{"compound": "AlB5P6", "space_group": "Cm", "method": "PET-OMAD-S (machine-learned potential)", "formation enthalpy [eV atom⁻¹]": -0.31}
{"compound": "CdZnTe2 (cadmium zinc telluride)", "space_group": "R-3m", "method": "PET-OMAD-S (machine-learned potential)", "formation enthalpy [eV atom⁻¹]": -0.21}